{"formula": "gaseous Hf(NEt2)4", "case": "name: tetrakis(diethylamido)hafnium", "xc": "binary-encounter-Bethe (BEB) theory on Hartree-Fock orbitals with an ωB97M-V threshold", "remark": "not checked against measurements; Hartree-Fock's electronic state may differ from DFT's", "total electron ionization cross section at 8 eV [Å²]": 0.185, "total electron ionization cross section at 10 eV [Å²]": 1.02, "total electron ionization cross section at 12 eV [Å²]": 2.40, "total electron ionization cross section at 15 eV [Å²]": 6.64, "total electron ionization cross section at 20 eV [Å²]": 18.4, "total electron ionization cross section at 30 eV [Å²]": 36.4}
{"formula": "gaseous SiCpMe2", "case": "name: (cyclopentadienyl)dimethylsilicon", "xc": "binary-encounter-Bethe (BEB) theory on Hartree-Fock orbitals with an ωB97M-V threshold", "remark": "not checked against measurements", "total electron ionization cross section at 8 eV [Å²]": 0.215, "total electron ionization cross section at 10 eV [Å²]": 0.883, "total electron ionization cross section at 12 eV [Å²]": 1.84, "total electron ionization cross section at 15 eV [Å²]": 3.68, "total electron ionization cross section at 20 eV [Å²]": 8.07, "total electron ionization cross section at 30 eV [Å²]": 14.4}